Simulation summary

OsSi in Pm-3m, free-standing (111) slab, 0.76 nm thick,, 9-atomic-layer slab, Si termination on both surfaces, 300 K, current ∥ [1-21] by RPBE on rescaled r2SCAN geometries (remark: not checked against measurements) → ballistic conductance per width G/W at -0.2 eV relative to the Fermi level 8.06 G₀/nm, ballistic conductance per width G/W at -0.1 eV relative to the Fermi level 7.00 G₀/nm, ballistic conductance per width G/W at +0.1 eV relative to the Fermi level 5.29 G₀/nm, ballistic conductance per width G/W at +0.2 eV relative to the Fermi level 4.09 G₀/nm
AlOs in Pm-3m, free-standing (100) slab, 1.05 nm thick,, 7-atomic-layer slab, Al termination on both surfaces, 300 K, current ∥ [011] by r²SCAN (remark: not checked against measurements) → ballistic conductance per width G/W at -0.2 eV relative to the Fermi level 13.2 G₀/nm, ballistic conductance per width G/W at -0.1 eV relative to the Fermi level 13.2 G₀/nm, ballistic conductance per width G/W at +0.1 eV relative to the Fermi level 10.2 G₀/nm, ballistic conductance per width G/W at +0.2 eV relative to the Fermi level 7.94 G₀/nm
NTa in Fm-3m, free-standing (100) slab, 0.88 nm thick,, at 300 K, for charge transport in the [011] direction in a slab of 4 atomic planes by r²SCAN (remark: not checked against measurements) → ballistic conductance per width G/W at -0.2 eV relative to the Fermi level 16.5 G₀/nm, ballistic conductance per width G/W at -0.1 eV relative to the Fermi level 16.7 G₀/nm, ballistic conductance per width G/W at +0.1 eV relative to the Fermi level 17.0 G₀/nm, ballistic conductance per width G/W at +0.2 eV relative to the Fermi level 17.0 G₀/nm
Mo3Al in Pm-3n, free-standing 1.18 nm thick (100) film, 9 atomic layers, both faces Al/Mo-terminated, 300 K, current along the more conductive in-plane <100> axis by RPBE on rescaled r2SCAN geometries (remark: not checked against measurements) → width-normalised Sharvin conductance GSh/W 12.4 G₀/nm, G_ballistic/A 0.808 ×10¹⁵ S/m², area-normalized ballistic conductance relative to bulk 1.43, conductivity relative to bulk at the same constant relaxation time 1.36